First-principles data

## tetragonal (P42/nmc) HfO2 with uncompensated vacancies on 1.56% of the O sites, clamped to the polar phase's (001) plane at 0% biaxial strain, in its own lowest orientation, Hf32O63 cell
r²SCAN+rVV10 results
ρ: 10.543 g cm⁻³
effective polar phonon frequency: 141 cm-1

## aqueous equilibrium [RuF5(H2O)]²⁻ ⇌ [RuF5(OH)]³⁻ + H⁺
ωB97M-V/SMD//B3LYP-D4 with no outer waters and a literature proton hydration energy results
remark: this method missed its lab check; the method's mean absolute error on like measurements is 4.1 log units
acid dissociation exponent at 25 °C: 13.2
standard Gibbs energy of reaction (Δ_rG°) at 25 °C: 75.2 kJ/mol

## OH adsorbed on amorphous HfO2 with 6.7 F per nm², coverage 0.84 per nm², intact
RPBE-D3//r²SCAN+rVV10 results
remark: not checked against measurements; one small patch, and a learned potential made the glass; the surface is metastable, as it has a lower form; a bond of the surface opens
E_ad (negative values indicate attraction to the surface): -1.61 eV

## Si on the Ni site at the Σ3 (111)[1-10] symmetric tilt grain boundary of CsCl-type NiAl, 1.76 solute atoms/nm²
RPBE results
remark: not checked against measurements
E_seg at the most stable site vs. the same site type in bulk NiAl (negative if bound): -1.17 eV

## gaseous RuF3(NH2), name: amidotrifluororuthenium
ωB97X-D3(BJ) results
remark: a ground state's spin is unsure
Hirshfeld partial charge on ruthenium: 0.87 e
lowest Hirshfeld partial charge on any F atom: -0.33 e
Hirshfeld charge of the most positive fluorine atom: -0.28 e
Hirshfeld charge on the NH2 ligand: 0.01 e
Hirshfeld spin population on the Ru atom: 2.95
lowest spin population on an individual fluorine atom from Hirshfeld analysis: 0.15

## amorphous SiO2 with 4.1 OH per nm², etch step (*O)3SiF + MeOH(g) → (*O)2SiF(OCH3) + *OH (MeOH breaking the Si-O back bond), at the Si that starts bonded to F at 1.58, O at 1.60, O at 1.61 and O at 1.63 Å, whose 1.63 Å bond breaks, 1.45 nm² cell
transition-state theory on HSE06-D3(BJ)//r²SCAN+rVV10 with a ωB97M-V cluster correction results
remark: r2SCAN+rVV10 missed its lab check on barriers; one patch of a glass that a learned potential made; one site of one small amorphous model; the reference surface relaxed to a lower form; the surface is metastable, as it has a lower form
log10 of the forward rate per vacant site (s⁻¹) from the gas at a reactant partial pressure of 1 Torr and 25 °C: -13.3
log10 of the forward rate per vacant site (s⁻¹) from the gas at a reactant partial pressure of 1 Torr and 250 °C: -7.1
log10 of the forward rate per vacant site (s⁻¹) from the gas at a reactant partial pressure of 1 Torr and 600 °C: -3.6
log10 k (k in s⁻¹, reaction from the adsorbed state, 25 °C): -11.2
log10 k (k in s⁻¹, reaction from the adsorbed state, 250 °C): -1.1
log10 k (k in s⁻¹, reaction from the adsorbed state, 600 °C): 4.3

## amorphous mixed oxide of indium, gallium and zinc in the atomic proportions 2:1:1, O atom (bonded to 2 In and 1 Ga; 3.69 Å from the defect) at an O vacancy holding one H (charge +1; as H on metal; the missing O was bonded to 1 Ga and 2 Zn; nearest metals Ga at 1.9 Å, Zn at 2.0 Å, Zn at 2.8 Å, Zn at 3.0 Å and Zn at 3.3 Å)
HSE06 on r²SCAN geometries results
remark: such values missed their lab check; a learned potential made the glass
electric quadrupole coupling constant C_Q of the O-17 nucleus: 5.10 MHz

## TiSi(210) surface step from TiI4* + H* to TiI3* + HI* (reaction on the Si-terminated slab, bulk cell b < c < a)
harmonic transition-state theory on optB88-vdW//rev-vdW-DF2 results
remark: the same calculation in rev-vdW-DF2 missed its lab check on barriers; probably too high; no saddle, and the path may rise further
base-10 logarithm of the per-site forward rate constant in s⁻¹ at 200 °C and unit coverages: -5.8
base-10 logarithm of the per-site forward rate constant in s⁻¹ at 300 °C and unit coverages: -2.3
base-10 logarithm of the per-site forward rate constant in s⁻¹ at 400 °C and unit coverages: 0.2
log10 of the backward rate constant in site⁻¹ s⁻¹ at 300 °C and unit coverages: 5.3

## underdense amorphous InGaZnO4 of density 5.24 g/cm³, O atom (bonded to 1 In, 1 Ga and 1 Zn; 3.37 Å from the defect) at an O vacancy (charge 0; the missing O was bonded to 1 In and 3 Zn; nearest metals Zn at 1.8 Å, In at 1.9 Å, Zn at 2.3 Å and Zn at 2.7 Å)
HSE06 on r²SCAN geometries results
remark: such values missed their lab check; a learned potential made the glass
electric quadrupole coupling constant C_Q of the O-17 nucleus: 5.59 MHz

## free-standing (11-20)-cut membrane of corundum-structured Al2O3 (R-3c) comprising 6 cationic layers, top and bottom surfaces each with 1 H2O added per 36 Å², Miller indices of the 4.8 × 4.8 × 13.0 Å cell
one-shot HSE06 on r²SCAN+rVV10 orbitals and geometries results
remark: not checked against measurements
energy with respect to the bulk α phase (corundum, R-3c) and gas-phase H2O at 0 K: 214.1 meV per cation

## amorphous MoO3 with 4.1 OH per nm² (a model of molybdenum's native oxide), reaction Ru(tmm)(CO)3 → Ru(tmm)(CO)2* + CO (Ru(tmm)(CO)3 = tricarbonyl(trimethylenemethane)ruthenium) at a full inhibitor layer of (dimethylamino)trimethylsilane (bound by SiMe3(NMe2) + H* → SiC3H9* + C2H7N; 2.7 per nm²), less one molecule per cell,, 1.46 nm² cell
optB88-vdW//r²SCAN+rVV10 results
remark: not checked against measurements; a structure isn't fully relaxed; from a constrained structure, not a true saddle; one patch of a glass that a learned potential made
activation energy E_a referenced to the adsorbed state: 1.88 eV

## amorphous Ga-Zn oxide (Ga:Zn = 5:1), O atom (bonded to 3 Ga at 1.84 to 1.95 Å), defect-free, quenched sample 2
r²SCAN with semicore states results
remark: such values missed their lab check; a learned potential made the glass
electric quadrupole coupling constant C_Q of the O-17 nucleus: 4.31 MHz

## Ru (0001), bare, reaction MoO2Cl2 → MoO2Cl* + Cl* at a full inhibitor layer of ethanol (bound by EtOH → C2H5O* + ½ H2; 5.7 per nm²), 1.57 nm² supercell
r²SCAN+rVV10 results
remark: not checked against measurements; the inhibitors move aside, over an unknown barrier; the top may be a constrained point on the way into the layer
saddle-point energy relative to the isolated reactants: -0.14 eV

## CH3CHCH(a) → CH2CHCH(a) + H(a) on the Cu(111) facet
RPBE//rev-vdW-DF2 results
remark: not checked against measurements
energy change of the surface reaction, each species adsorbed on its own: 0.77 eV

## aqueous hydrolysis of the silicon–nitrogen bond by H2O in silicon nitride modeled as the Si(NHSiH3)(NH2)2-NHSiH3 cluster, neat H₂O, associative path, 3 added explicit H₂O
PBE0-D3(BJ)/SMD//B3LYP-D4 results
remark: this method missed its lab check; in ωB97M-V/SMD it lies below a neighboring minimum, so is no barrier from that side
Gibbs energy ΔG of transition state 3 (hydrogen transfer step) with respect to infinitely separated reactants at 25 °C: 26.9 kJ/mol
free energy of the Si–N bond-breaking transition state TS4 relative to the isolated reactants at 25 °C: 14.6 kJ/mol

## wurtzite GaN (P63mc), interstitial Ni, in its lowest form at each charge
DD-r²SCAN results
remark: not checked against measurements
defect relaxation volume in charge state +2 at E_F = E_VBM: 9.7 Å3
relaxation volume in charge state +2 with the Fermi level at the conduction band minimum: 21.8 Å3
∂E^f/∂ε_biax, (001) plane, tensile ε > 0, q = +2, E_F = VBM: -295 meV/%
strain sensitivity of the charged-state formation energy at the VBM, q = +2, uniaxial tensile stress along [100], signed per unit tensile strain: -99 meV/%